First-principles data

gaseous La(SiMe3)Cl2, name: dichloro(trimethylsilyl)lanthanum
functional: ωB97M-V//ωB97X-D3(BJ)
fraction of the vertically ionized orbital outside the occupied free-atom shells: 5 %
RMS radius of the orbital vacated by vertical ionization: 1.9 Å